C14 Laves phase BaMg2, r2SCAN-optimized geometry | HSE06 + Boltzmann transport with a constant mean free path (remark: the same calculation in r2SCAN missed its lab check; so anisotropic that a polycrystal's value can lie far from the mean) | 295 K ordinary Hall coeff. (low field, B along a, − for electrons, + for holes) 6.21 ×10⁻¹⁰ m³/C | initial slope dρ_H/dB of the ordinary Hall resistivity at 295 K for B ∥ c (negative if electron-like) 8.12 ×10⁻¹⁰ m³/C | orientationally averaged weak-field ordinary Hall coefficient at 295 K 6.85 ×10⁻¹⁰ m³/C